Computed values

compound & symmetry & functional & result \\
\hline
C$_{3}$H$_{4}$CuN$_{3}$S & P2$_{1}$/c, monoclinic & r2SCAN+rVV10 & bulk elastic modulus 26 GPa \\
Na2HgIn3 & Pmm2 & r2SCAN meta-GGA & Hg 5d partial density of states at the Fermi level per eV per Hg atom 0.015; In 5s partial density of states at the Fermi level per eV per In atom 0.046; In 5p partial density of states at the Fermi level per eV per In atom 0.52 \\